DFT results

Crystal & System & Functional & Remark & Energy relative to the polar orthorhombic Pca2_1 phase [meV per formula unit] \\
\hline
t-phase ZrO2 (P42/nmc) doped with 12.5% Nb (cation-site basis) and 6.25% N (anion-site basis) & no applied stress, one SQS realization with cell contents Zr28Nb4O60N4 & r²SCAN+rVV10 & this method missed its lab check & 22.9 \\
Gd,Nb co-doped antipolar orthorhombic Pbca HfO2 with 6.25% Gd and 6.25% Nb on the cation sites & no applied stress, one SQS realization with cell contents Hf28Gd2Nb2O64 & HSE06 on r²SCAN+rVV10 geometries & not checked against measurements & -11.1 \\
La/Ga co-doped Hf0.5Zr0.5O2 (6.25/6.25 cat.%, antipolar o-phase, Pbca) with 3.12% of its O sites vacant for charge balance & no applied stress, one SQS realization with cell contents Hf14Zr14La2Ga2O62 & PBEsol & not checked against measurements & -1.0 \\
Gd,Ce-codoped t-HfO2 (P42/nmc) with 6.25% Gd and 3.12% Ce on the cation sublattice and 1.56% of O sites vacant for charge compensation & no applied stress, one SQS realization with cell contents Hf29Gd2CeO63 & HSE06 on r²SCAN+rVV10 geometries & the same calculation in r2SCAN+rVV10 missed its lab check & 29.2 \\
antipolar orthorhombic (Pbca) HfO2 doped with 3.12 cat.% C & no applied stress, one SQS realization with cell contents Hf31CO64 & LDA & not checked against measurements & -14.4 \\
t-phase Hf0.5Zr0.5O2 (space group P42/nmc) with 9.38 cation% Ge & no applied stress, one SQS realization with cell contents Zr15Hf14Ge3O64 & r²SCAN+rVV10 & this method missed its lab check & -17.8 \\
Sc,Ta co-doped antipolar orthorhombic Pbca ZrO2 with 3.12% Sc and 3.12% Ta on the cation sites & no applied stress, one SQS realization with cell contents Zr30ScTaO64 & HSE06 on r²SCAN+rVV10 geometries & not checked against measurements & -7.4 \\
antipolar Pbca-HfO2 with 1.56% O-site vacancies that are not charge-compensated & relaxed lattice, Hf32O63 simulation cell & PBEsol & not checked against measurements & -17.4 \\